DFT results

Q: What does PBEsol on rescaled r²SCAN geometries give for the F-H pair (F off-centre on a vacant Mo site and interstitial H) in Mo (space group Im-3m) (108-site supercell, 2.33 Å apart, sharing 2 host neighbours, F beside 5 Mo, H beside 4 Mo) (remark: not checked against measurements; may include binding to the vacancy beside F; the interaction reaches far, so further shells and periodic images may matter)?
A: The binding energy of the complex (positive if association is favoured) is 0.262 eV.

Task: estimate the optB86b-vdW on r²SCAN geometries result for the point defect Ca_Al in AlRh (space group Pm-3m, #221) (remark: not checked against measurements).
Answer: solution energy of Ca relative to bulk Ca and bulk Al 1.76 eV

Q: What does HSE06 hybrid DFT give for the C_O–Ta_Hf complex in monoclinic HfO2 (space group P21/c, #14) (charge +2, spin 1/2, on the O site with 3 Hf at a mean 2.08 Å, about C1 symmetry, nucleus: O with 1 Ta at 2.01 Å and 2 Hf at 2.11 to 2.20 Å, 2.6 Å from the atom with the most spin)?
A: The ¹⁷O HFC principal value A_ii (lowest in magnitude) is -5.08 MHz, the intermediate-magnitude principal value of the ¹⁷O hyperfine tensor is -5.39 MHz, the ¹⁷O principal hyperfine coupling constant (largest in magnitude) is -31.3 MHz and the A_iso^core(¹⁷O) is 7.04 MHz.

Task: estimate the r2SCAN meta-GGA result for the point defect Se_O in tetragonal TiBaO3 (substitutional site 1b, coordination number 2 with Ti ligands, mean bond length at the site 2.05 Å) (remark: the perfect host is probably unstable at 0 K).
Answer: Q_Bader(Se), q = +4 0.84 e, Q_Bader(Se), q = +2 -0.16 e and Q_Bader(Se), q = 0 -1.03 e